Relaxed structures from a DFT study of an In vacancy near the interface of Al2O3 on cation-terminated In0.5Ga0.5As(001)

They can include metastable forms and reference structures, such as a clean host or a free molecule. Learned potentials proposed many of the starting structures, and made any amorphous part.

A periodic cell (Al58As48Ga28H2In27O98, charge +1), relaxed in HSE06:
261
Lattice="11.849 0 0 0 11.7451 0 0.4268 0.5867 31.418" pbc="T T T"
In 6.537 5.644 0.03
In 0.537 0.112 0.077
Ga 9.111 3.122 0.078
O 7.915 10.585 0.126
Ga 2.681 3.327 0.235
In 11.455 6.592 0.273
In 6.192 0.047 0.472
Ga 9.004 9.266 0.843
Ga 2.979 9.168 0.86
As 4.436 4.738 1.552
As 7.702 1.796 1.69
As 10.302 4.691 1.673
As 1.734 1.69 1.847
As 1.605 7.461 1.833
As 7.571 7.461 1.782
As 10.605 10.762 1.881
As 4.513 10.605 2.045
In 5.997 3.277 3.095
Ga 9.099 0.349 3.245
In 0.108 3.233 3.161
Ga 3.185 6.104 3.221
Ga 8.943 6.062 3.256
In 0.142 9.101 3.308
Ga 3.095 0.366 3.381
In 6.083 8.958 3.362
As 4.547 1.805 4.734
As 7.588 4.628 4.735
As 1.744 4.682 4.678
As 10.368 7.566 4.689
As 7.763 10.511 4.714
As 10.385 1.816 4.757
As 4.438 7.572 4.832
As 1.763 10.55 4.755
In 6.133 0.253 6.134
In 0.161 0.296 6.157
Ga 8.992 3.221 6.216
Ga 3.128 3.254 6.15
In 0.128 6.148 6.172
Ga 9.081 9.008 6.238
Ga 3.112 9.143 6.221
In 6.142 6.154 6.289
As 1.766 1.76 7.594
As 4.542 10.55 7.643
As 7.684 1.692 7.679
As 4.433 4.719 7.666
As 10.402 4.669 7.661
As 1.645 7.745 7.693
As 10.548 10.472 7.726
As 7.819 7.562 7.823
Ga 3.115 0.282 9.019
In 0.157 3.178 9.073
In 6.035 3.197 9.097
Ga 3.014 6.153 9.127
In 6.057 9.008 9.117
Ga 9.094 0.252 9.162
As 11.957 9.001 9.204
Ga 9.3 6.109 9.386
As 1.633 10.53 10.399
As 4.374 1.773 10.55
As 10.364 1.783 10.597
As 7.626 4.681 10.573
As 1.572 4.775 10.569
As 4.404 7.59 10.571
As 7.603 10.556 10.566
In 11.406 6.29 11.532
Ga 2.895 8.988 11.949
In 11.917 0.247 12.003
In 5.98 0.327 12.029
Ga 2.965 3.275 11.979
In 6.006 6.123 12.036
Ga 8.939 3.236 12.074
Ga 8.654 9.34 12.371
As 1.39 7.542 13.301
As 4.302 10.505 13.301
As 1.617 1.81 13.439
As 7.568 1.802 13.505
As 4.366 4.667 13.464
As 10.336 4.735 13.466
As 7.575 7.561 13.601
As 10.342 10.551 13.562
Ga 3.03 0.281 14.743
Ga 2.897 6.134 14.803
Ga 8.947 0.348 14.942
In 5.887 9.176 14.888
In 5.908 3.21 15.008
In 11.897 3.278 15.019
In 11.81 8.936 15.039
Ga 9.014 6.053 15.086
As 1.55 10.707 16.185
As 4.473 1.466 16.325
As 4.395 7.556 16.295
As 7.416 10.76 16.296
As 10.346 1.674 16.472
As 7.577 4.567 16.514
As 1.728 4.719 16.452
As 10.365 7.438 16.68
Ga 2.861 9.073 17.391
Ga 8.723 9.098 17.483
Ga 3.051 2.917 17.622
In 6.329 6.471 17.767
In 0.379 0.525 17.987
Ga 8.823 2.852 18.011
O 1.504 8.013 18.145
In 6.074 0.395 18.29
In 0.502 6.192 18.314
O 7.317 8.173 18.355
O 1.598 2.139 18.565
O 7.838 1.494 18.916
O 4.322 3.339 18.927
H 9.578 3.762 19.017
O 2.823 10.022 19.07
O 8.749 10.14 19.099
O 3.362 6.021 19.504
O 4.342 0.708 19.586
Al 1.366 8.988 19.59
Al 7.216 9.291 19.747
O 5.737 10.268 19.661
O 0.726 4.624 19.754
Al 4.569 4.837 19.785
O 6.05 5.843 19.759
O 11.526 9.349 19.848
O 11.639 11.778 19.9
Al 1.163 2.959 20.069
Al 10.196 10.633 20.115
Al 4.045 10.794 20.136
O 11.81 6.96 20.451
Al 4.392 2.249 20.577
Al 8.029 1.473 20.748
O 11.482 2.499 20.817
O 6.293 2.21 20.887
O 2.293 8.322 20.938
Al 3.112 6.809 20.994
O 9.588 0.478 21.1
O 2.617 2.932 21.079
Al 0.474 5.514 21.241
O 7.21 8.2 21.176
Al 6.214 6.703 21.34
Al 11.03 8.34 21.332
O 4.768 4.021 21.364
O 9.602 9.522 21.386
O 8.593 3.089 21.491
Al 11.444 0.836 21.609
O 3.207 10.623 21.782
Al 10.319 3.281 21.946
Al 6.737 3.681 21.902
O 7.368 11.934 21.921
O 2.137 5.657 21.981
O 4.572 6.92 21.971
O 4.332 1.189 22.163
O 10.982 4.908 22.228
O 6.956 5.433 22.335
O 1.27 0.924 22.373
Al 3.088 4.082 22.432
O 9.925 7.386 22.46
Al 8.518 8.542 22.48
O 0.367 9.037 22.517
Al 2.183 9.247 22.461
Al 6.008 1.084 22.617
Al 9.009 11.487 22.797
Al 2.893 12.105 22.812
O 10.896 11.424 22.989
O 11.034 2.321 23.254
O 6.555 2.687 23.348
Al 10.309 6.032 23.49
O 1.633 3.743 23.603
O 2.913 8.096 23.619
O 8.583 9.953 23.648
O 4.185 4.754 23.686
Al 1.058 2.058 23.778
Al 3.837 6.559 23.796
O 7.633 7.681 23.823
Al 11.836 10.217 23.799
O 8.88 1.149 23.949
Al 7.31 5.978 24.026
O 1.822 10.323 24.049
O 8.98 5.171 24.234
O 6.209 0.46 24.382
O 2.825 1.277 24.353
O 11.784 6.356 24.437
Al 7.376 1.771 24.587
Al 1.214 5.104 24.723
O 5.306 6.809 24.73
Al 10.337 1.688 24.914
Al 8.211 8.938 25.085
Al 2.433 8.972 25.083
O 12.117 1.456 25.229
Al 5.062 4.667 25.237
O 6.824 4.786 25.233
O 2.662 5.936 25.242
O 11.059 9.559 25.23
O 6.393 9.55 25.399
O 9.508 7.563 25.542
Al 8.561 4.146 25.717
Al 11.436 7.77 25.699
O 10.268 3.365 25.799
Al 3.728 1.469 25.876
Al 5.432 8.16 25.888
Al 6.122 11.232 25.869
O 7.873 2.518 26.043
O 4.644 3.042 25.965
O 1.28 8.316 26.207
O 3.76 8.756 26.203
O 9.785 0.507 26.29
O 1.064 4.31 26.308
O 4.623 11.829 26.548
O 8.635 9.7 26.681
Al 10.324 10.51 26.692
Al 0.776 1.052 26.829
O 4.555 5.37 26.903
Al 2.648 5.109 27.011
O 2.429 1.487 27.119
Al 11.456 3.666 27.095
O 11.167 6.576 27.053
Al 9.403 6.66 27.051
O 6.598 7.479 27.086
O 12.131 11.182 27.06
O 6.992 12.057 27.226
O 8.733 5.06 27.253
Al 8.497 1.303 27.381
Al 2.64 8.101 27.588
Al 4.876 3.678 27.732
O 11.598 2.07 27.879
O 1.955 6.46 27.975
Al 7.671 8.848 28.026
Al 5.621 6.344 28.127
O 3.125 3.815 28.204
O 10.864 9.458 28.21
Al 12.145 6.212 28.44
O 4.2 7.575 28.406
Al 5.457 12.135 28.362
O 4.942 2.113 28.479
O 8.755 2.691 28.529
O 6.274 4.636 28.483
O 8.898 7.474 28.464
O 6.108 9.713 28.451
Al 0.414 10.408 28.604
Al 3.114 1.959 28.748
Al 8.012 4.243 28.723
O 11.786 4.5 28.687
O 2.008 9.534 28.689
O 9.286 12.085 28.847
O 3.753 11.912 29.145
Al 10.659 1.365 29.245
Al 5.234 8.57 29.425
Al 10.03 8.479 29.453
O 8.488 9.52 29.504
O 11.484 7.188 29.683
O 11.829 11.752 29.733
O 6.203 7.113 29.762
Al 3.072 10.482 29.763
Al 8.11 11.172 29.778
O 1.764 2.137 29.932
O 6.554 12.041 29.85
Al 0.67 3.538 30.016
O 8.331 4.753 30.454
O 10.921 2.671 30.559
O 4.224 9.385 30.585
H 4.176 3.307 30.688
O 1.504 4.65 31.078
O 10.471 8.779 31.189
O 2.216 10.797 31.268

A periodic cell (Al58As48Ga28H2In27O98, charge -1, net moment 2 μB), relaxed in HSE06:
261
Lattice="11.849 0 0 0 11.7451 0 0.4268 0.5867 31.418" pbc="T T T"
In 0.515 0.108 0.114
Ga 9.087 3.133 0.09
In 6.512 5.657 0.053
O 7.884 10.584 0.139
Ga 2.677 3.318 0.271
In 11.414 6.608 0.293
In 6.154 0.046 0.485
Ga 2.941 9.165 0.869
Ga 8.975 9.27 0.87
As 4.402 4.74 1.555
As 7.666 1.805 1.678
As 10.274 4.693 1.681
As 1.551 7.474 1.839
As 7.542 7.467 1.795
As 1.695 1.695 1.875
As 10.575 10.765 1.9
As 4.453 10.62 2.044
In 5.952 3.266 3.11
In 0.061 3.23 3.206
Ga 3.104 6.089 3.225
Ga 9.057 0.365 3.254
Ga 8.915 6.067 3.28
Ga 3.028 0.35 3.432
In 6.021 8.964 3.354
In 0.106 9.113 3.359
As 4.487 1.808 4.746
As 7.548 4.619 4.721
As 1.686 4.683 4.712
As 10.328 7.569 4.714
As 7.678 10.544 4.668
As 10.35 1.798 4.782
As 4.341 7.585 4.776
As 1.71 10.543 4.828
In 6.068 0.254 6.163
Ga 3.043 3.215 6.2
Ga 8.966 3.23 6.229
In 5.995 6.126 6.201
Ga 8.984 9.048 6.2
In 11.922 0.247 6.276
In 0.117 6.206 6.256
Ga 3.051 9.096 6.302
As 7.596 7.597 7.644
As 1.707 1.735 7.672
As 7.628 1.719 7.669
As 4.395 4.68 7.666
As 10.339 4.703 7.665
As 10.346 10.46 7.733
As 4.464 10.58 7.661
As 1.649 7.724 7.803
In 6.012 3.204 9.13
In 11.935 3.207 9.111
Ga 3.046 6.164 9.148
In 6.017 9.075 9.12
Ga 3.004 0.193 9.174
Ga 8.982 0.232 9.162
Ga 9.048 6.233 9.169
As 1.5 10.283 10.233
As 10.512 7.86 10.291
As 7.642 4.695 10.548
As 4.398 1.734 10.565
As 10.375 1.701 10.591
As 1.645 4.72 10.581
As 4.454 7.576 10.6
As 7.597 10.529 10.608
In 11.863 6.295 11.934
Ga 9.037 8.972 11.928
Ga 2.941 9.092 11.858
In 12.005 11.838 11.912
In 6.032 0.31 12.036
Ga 3.016 3.221 11.989
Ga 9.01 3.23 12.006
In 6.069 6.125 12.078
As 4.368 10.496 13.32
As 1.632 1.745 13.405
As 10.325 10.469 13.44
As 7.637 1.81 13.482
As 4.414 4.643 13.475
As 10.388 4.701 13.475
As 7.68 7.588 13.546
As 1.662 7.654 13.492
Ga 3.068 12.006 14.727
In 5.989 9.135 14.835
Ga 9.014 12.02 14.848
Ga 3.041 6.129 14.885
In 5.974 3.19 14.99
In 11.939 3.215 14.996
Ga 9.027 6.062 15.03
In 11.817 8.997 15.007
As 1.599 10.698 16.204
As 4.504 1.468 16.318
As 4.502 7.567 16.341
As 7.467 10.749 16.274
As 10.375 1.612 16.441
As 1.767 4.689 16.439
As 7.644 4.546 16.508
As 10.4 7.439 16.646
Ga 2.902 9.049 17.393
Ga 8.764 9.096 17.473
Ga 3.08 2.913 17.614
In 6.41 6.448 17.768
In 0.415 0.521 17.969
Ga 8.874 2.819 17.973
In 6.103 0.387 18.243
In 0.498 6.178 18.248
O 1.548 7.983 18.157
O 7.388 8.152 18.376
O 1.632 2.131 18.579
O 7.857 1.492 18.914
O 4.345 3.333 18.941
H 9.65 3.689 19.005
O 2.849 10.003 19.084
O 8.778 10.144 19.104
O 3.401 6.021 19.515
O 4.377 0.699 19.597
Al 1.389 8.969 19.587
O 0.742 4.634 19.744
Al 7.247 9.289 19.738
O 5.759 10.247 19.666
Al 4.605 4.837 19.783
O 6.091 5.833 19.774
O 11.553 9.354 19.855
O 11.662 11.781 19.898
Al 1.185 2.97 20.061
Al 10.221 10.634 20.105
Al 4.074 10.786 20.13
O 11.825 6.974 20.466
Al 4.413 2.249 20.564
Al 8.05 1.48 20.732
O 11.513 2.504 20.833
O 6.314 2.214 20.894
Al 3.135 6.813 20.994
O 2.309 8.322 20.953
O 9.611 0.489 21.099
O 2.633 2.94 21.084
Al 0.493 5.525 21.226
O 7.234 8.206 21.183
Al 6.235 6.71 21.34
Al 11.052 8.348 21.336
O 4.792 4.027 21.371
O 9.629 9.537 21.398
O 8.614 3.097 21.492
Al 11.471 0.827 21.582
O 3.227 10.633 21.792
Al 10.34 3.284 21.946
Al 6.754 3.691 21.899
O 7.392 11.944 21.92
O 2.156 5.663 21.983
O 4.592 6.931 21.979
O 4.349 1.21 22.168
O 11.001 4.915 22.221
O 6.977 5.442 22.343
O 1.282 0.931 22.378
Al 3.107 4.088 22.429
O 9.937 7.396 22.47
Al 8.534 8.553 22.481
O 0.382 9.046 22.529
Al 2.198 9.259 22.464
Al 6.03 1.102 22.601
Al 9.032 11.495 22.787
Al 2.912 12.126 22.806
O 10.917 11.439 22.989
O 11.045 2.356 23.28
O 6.577 2.699 23.348
Al 10.327 6.031 23.481
O 1.648 3.749 23.608
O 2.924 8.107 23.627
O 8.593 9.964 23.65
O 4.194 4.767 23.689
Al 1.058 2.068 23.778
Al 3.845 6.569 23.79
O 7.64 7.691 23.828
Al 11.847 10.228 23.805
O 8.901 1.149 23.951
Al 7.334 5.985 24.027
O 1.828 10.33 24.063
O 8.998 5.181 24.242
O 6.224 0.468 24.375
O 2.834 1.288 24.354
O 11.788 6.36 24.445
Al 7.396 1.773 24.576
Al 1.222 5.108 24.724
O 5.301 6.821 24.743
Al 10.345 1.703 24.923
Al 2.434 8.977 25.088
Al 8.213 8.951 25.084
O 12.125 1.459 25.235
Al 5.068 4.695 25.244
O 6.833 4.806 25.239
O 2.663 5.945 25.246
O 11.062 9.571 25.234
O 6.39 9.562 25.397
O 9.509 7.58 25.554
Al 8.567 4.157 25.728
Al 11.434 7.777 25.703
O 10.272 3.377 25.818
Al 3.731 1.488 25.878
Al 5.429 8.174 25.893
Al 6.127 11.248 25.864
O 7.88 2.526 26.031
O 4.645 3.063 25.967
O 1.277 8.322 26.21
O 3.757 8.768 26.212
O 9.787 0.52 26.302
O 1.066 4.318 26.312
O 4.626 11.843 26.541
O 8.63 9.718 26.677
Al 10.323 10.522 26.693
Al 0.781 1.06 26.836
O 4.551 5.387 26.909
Al 2.646 5.122 27.016
O 2.432 1.502 27.121
Al 11.463 3.675 27.109
O 11.165 6.585 27.062
Al 9.401 6.676 27.06
O 6.591 7.494 27.091
O 12.135 11.189 27.067
O 6.993 12.069 27.225
O 8.724 5.08 27.26
Al 8.493 1.322 27.389
Al 2.636 8.11 27.595
Al 4.871 3.691 27.736
O 11.595 2.073 27.882
O 1.947 6.47 27.98
Al 7.659 8.871 28.024
Al 5.612 6.362 28.138
O 3.123 3.828 28.208
O 10.857 9.47 28.21
O 4.191 7.584 28.414
O 6.086 9.725 28.443
Al 5.455 12.142 28.364
O 4.938 2.122 28.473
O 8.705 2.714 28.52
O 6.258 4.655 28.49
Al 12.139 6.222 28.456
O 8.886 7.496 28.466
Al 0.412 10.411 28.61
Al 7.994 4.267 28.734
O 11.789 4.508 28.696
O 2.006 9.541 28.688
Al 3.109 1.971 28.759
O 9.284 12.118 28.867
O 3.75 11.919 29.142
Al 10.684 1.358 29.263
Al 5.224 8.585 29.432
Al 10.014 8.499 29.458
O 8.478 9.553 29.487
O 11.472 7.206 29.688
O 11.83 11.745 29.742
O 6.198 7.131 29.767
Al 3.065 10.494 29.769
Al 8.107 11.199 29.796
O 1.742 2.131 29.921
O 6.544 12.051 29.851
Al 0.665 3.539 30.034
O 8.318 4.775 30.456
O 10.91 2.677 30.557
O 4.211 9.395 30.589
H 4.139 3.247 30.711
O 1.511 4.646 31.082
O 10.434 8.79 31.191
O 2.192 10.799 31.259

A periodic cell (Al58As48Ga28H2In27O98, charge -1), relaxed in HSE06:
261
Lattice="11.849 0 0 0 11.7451 0 0.4268 0.5867 31.418" pbc="T T T"
In 6.514 5.662 0.05
In 0.508 0.113 0.113
Ga 9.085 3.142 0.087
O 7.878 10.591 0.138
Ga 2.675 3.323 0.269
In 11.41 6.618 0.292
In 6.147 0.054 0.48
Ga 2.935 9.175 0.868
Ga 8.972 9.277 0.869
As 4.4 4.747 1.551
As 7.657 1.817 1.671
As 10.266 4.705 1.677
As 1.55 7.481 1.837
As 7.537 7.472 1.79
As 1.69 1.703 1.871
As 10.569 10.773 1.902
As 4.442 10.636 2.039
In 5.947 3.276 3.11
Ga 9.043 0.379 3.248
In 0.053 3.242 3.199
Ga 3.102 6.092 3.225
Ga 8.912 6.08 3.282
In 6.013 8.976 3.341
Ga 3.018 0.361 3.433
In 0.105 9.119 3.359
As 4.479 1.822 4.747
As 7.543 4.628 4.724
As 1.684 4.686 4.71
As 10.318 7.582 4.711
As 7.661 10.559 4.651
As 10.339 1.817 4.768
As 4.345 7.587 4.771
As 1.703 10.559 4.825
In 6.063 0.262 6.16
Ga 3.028 3.216 6.214
Ga 8.964 3.24 6.234
In 6 6.143 6.211
Ga 9.008 9.112 6.2
In 11.864 0.228 6.275
In 0.124 6.233 6.253
Ga 3.036 9.095 6.294
As 7.619 7.614 7.63
As 1.69 1.71 7.658
As 7.636 1.71 7.668
As 4.382 4.7 7.668
As 10.35 4.715 7.662
As 4.463 10.574 7.653
As 1.613 7.775 7.814
As 10.44 10.363 7.764
Ga 9.031 0.173 9.123
In 6.011 3.204 9.133
In 11.941 3.202 9.099
In 6.026 9.07 9.111
Ga 3.02 6.198 9.17
Ga 9.071 6.257 9.173
Ga 2.984 11.909 9.173
As 1.48 10.231 10.227
As 10.561 7.869 10.303
As 4.395 1.717 10.55
As 7.657 4.695 10.534
As 10.381 1.681 10.566
As 1.643 4.713 10.581
As 4.456 7.587 10.605
As 7.624 10.509 10.597
Ga 9.051 8.935 11.943
Ga 2.941 9.115 11.881
In 12.006 11.83 11.917
In 6.048 0.298 12.018
Ga 3.024 3.209 11.99
Ga 9.017 3.216 12.001
In 11.859 6.277 11.959
In 6.075 6.115 12.075
As 4.389 10.496 13.329
As 1.638 1.733 13.404
As 10.329 10.456 13.443
As 7.644 1.796 13.474
As 4.42 4.636 13.472
As 10.392 4.678 13.484
As 1.672 7.642 13.498
As 7.681 7.571 13.557
Ga 3.079 12.003 14.732
In 5.997 9.125 14.843
Ga 3.048 6.12 14.893
Ga 9.021 12.012 14.853
In 5.982 3.18 14.987
In 11.947 3.2 15.005
Ga 9.03 6.044 15.038
In 11.825 8.987 15.012
As 1.606 10.693 16.204
As 4.511 1.466 16.321
As 4.507 7.56 16.347
As 7.473 10.743 16.276
As 10.381 1.601 16.448
As 1.771 4.68 16.442
As 7.645 4.534 16.514
As 10.403 7.43 16.648
Ga 2.905 9.044 17.396
Ga 8.769 9.09 17.476
Ga 3.084 2.908 17.62
In 6.414 6.441 17.773
In 0.423 0.511 17.975
Ga 8.878 2.813 17.977
In 6.106 0.382 18.248
In 0.499 6.174 18.249
O 1.549 7.978 18.158
O 7.391 8.147 18.378
O 1.636 2.126 18.582
O 7.859 1.487 18.916
O 4.348 3.331 18.945
H 9.655 3.684 19.007
O 2.849 10 19.085
O 8.779 10.141 19.105
O 3.404 6.019 19.516
O 4.377 0.696 19.598
Al 1.388 8.964 19.587
O 0.746 4.632 19.744
Al 7.248 9.286 19.738
O 5.76 10.245 19.666
Al 4.607 4.834 19.787
O 6.094 5.829 19.777
O 11.552 9.351 19.853
O 11.664 11.778 19.903
Al 1.187 2.967 20.063
Al 10.221 10.633 20.108
Al 4.074 10.783 20.131
O 11.827 6.973 20.467
Al 4.414 2.246 20.566
Al 8.05 1.478 20.734
O 11.513 2.503 20.832
O 6.315 2.212 20.894
Al 3.137 6.812 20.994
O 2.309 8.321 20.954
O 9.611 0.488 21.1
O 2.634 2.939 21.086
Al 0.496 5.523 21.226
O 7.234 8.205 21.183
Al 6.236 6.709 21.343
Al 11.052 8.346 21.337
O 4.794 4.025 21.374
O 9.63 9.536 21.399
O 8.614 3.096 21.492
Al 11.47 0.827 21.586
O 3.227 10.632 21.792
Al 10.34 3.284 21.945
Al 6.753 3.689 21.899
O 7.392 11.942 21.921
O 2.157 5.662 21.984
O 4.593 6.932 21.98
O 4.35 1.207 22.169
O 11.002 4.914 22.219
O 6.979 5.44 22.343
O 1.282 0.931 22.379
Al 3.108 4.087 22.432
O 9.936 7.394 22.469
Al 8.534 8.552 22.482
O 0.381 9.046 22.528
Al 2.196 9.259 22.464
Al 6.031 1.099 22.603
Al 9.031 11.494 22.789
Al 2.912 12.124 22.808
O 10.916 11.438 22.991
O 11.045 2.354 23.279
O 6.578 2.698 23.347
Al 10.329 6.029 23.479
O 1.647 3.75 23.609
O 2.922 8.108 23.627
O 8.591 9.962 23.65
O 4.194 4.769 23.69
Al 1.059 2.068 23.778
Al 3.841 6.57 23.791
O 7.637 7.689 23.826
Al 11.847 10.228 23.805
O 8.9 1.15 23.951
Al 7.343 5.982 24.024
O 1.827 10.332 24.062
O 9.001 5.178 24.239
O 6.224 0.467 24.375
O 2.834 1.291 24.353
O 11.788 6.361 24.444
Al 7.395 1.773 24.578
Al 1.22 5.108 24.725
O 5.292 6.819 24.749
Al 10.345 1.703 24.922
Al 2.432 8.98 25.088
Al 8.209 8.95 25.084
O 12.124 1.459 25.234
Al 5.067 4.706 25.246
O 6.834 4.809 25.238
O 2.661 5.946 25.247
O 11.06 9.571 25.233
O 6.386 9.561 25.396
O 9.506 7.58 25.553
Al 8.567 4.157 25.727
Al 11.432 7.778 25.703
O 10.272 3.377 25.816
Al 3.73 1.494 25.878
Al 5.424 8.175 25.895
Al 6.124 11.248 25.865
O 7.879 2.528 26.031
O 4.644 3.07 25.966
O 1.275 8.323 26.208
O 3.754 8.773 26.213
O 9.785 0.521 26.301
O 1.064 4.319 26.312
O 4.624 11.848 26.539
O 8.626 9.719 26.675
Al 10.321 10.523 26.692
Al 0.779 1.062 26.836
O 4.548 5.392 26.912
Al 2.643 5.125 27.017
O 2.43 1.506 27.119
Al 11.46 3.677 27.109
O 11.162 6.588 27.061
Al 9.399 6.679 27.061
O 6.589 7.496 27.092
O 12.133 11.191 27.065
O 6.991 12.071 27.223
O 8.725 5.082 27.258
Al 8.491 1.323 27.389
Al 2.632 8.114 27.595
Al 4.869 3.695 27.735
O 11.591 2.075 27.881
O 1.944 6.474 27.98
Al 7.655 8.874 28.023
Al 5.61 6.365 28.14
O 3.121 3.831 28.208
O 10.853 9.474 28.209
O 4.188 7.589 28.414
O 6.082 9.728 28.44
Al 5.451 12.145 28.361
O 4.935 2.125 28.471
O 8.708 2.716 28.518
O 6.258 4.658 28.488
Al 12.136 6.226 28.457
O 8.883 7.499 28.466
Al 0.408 10.416 28.61
Al 7.994 4.269 28.732
O 11.785 4.511 28.695
O 2.001 9.544 28.687
Al 3.106 1.975 28.759
O 9.28 12.119 28.865
O 3.746 11.923 29.139
Al 10.678 1.364 29.262
Al 5.22 8.59 29.431
Al 10.01 8.504 29.457
O 8.473 9.555 29.487
O 11.468 7.211 29.687
O 11.824 11.751 29.74
O 6.194 7.136 29.766
Al 3.061 10.498 29.767
Al 8.102 11.202 29.795
O 6.54 12.055 29.847
O 1.739 2.135 29.919
Al 0.663 3.543 30.033
O 8.317 4.782 30.451
O 10.907 2.682 30.556
O 4.207 9.401 30.588
H 4.136 3.253 30.709
O 1.508 4.651 31.08
O 10.434 8.802 31.188
O 2.183 10.802 31.255
